DFT results

1. ZrPu2Rb2Te6 (space group C2/m): r2SCAN+rVV10 total magnetic moment per atom 0.00 μB per atom
2. CrFe7 (space group I4/mmm): r²SCAN total magnetic moment per atom 1.85 μB per atom
3. ZnCuTiSc (space group F-43m): r²SCAN total magnetic moment per atom 0.36 μB per atom
4. PaOICl (space group R3m): r2SCAN+rVV10 total magnetic moment per atom 0.25 μB per atom
5. In3Cr2Ti4C3 (space group C2/c): r²SCAN total magnetic moment per atom 0.00 μB per atom
6. ZrTi5Co6 (space group Cmmm): r²SCAN total magnetic moment per atom 0.46 μB per atom
7. Al2FeSe4 (space group I-4): r²SCAN total magnetic moment per atom 0.00 μB per atom
8. PdNi (space group Pmma): r²SCAN total magnetic moment per atom 0.62 μB per atom
9. HgGdCsTe3 (space group Cmcm): r2SCAN+rVV10 total magnetic moment per atom 0.00 μB per atom
10. Ti4AgTe8 (space group F-43m): r2SCAN+rVV10 total magnetic moment per atom 0.00 μB per atom
11. Cu2PdZr3 (space group P4/mmm): r²SCAN total magnetic moment per atom 0.00 μB per atom
12. ZrCoB4 (space group Pbam): r²SCAN total magnetic moment per atom 0.00 μB per atom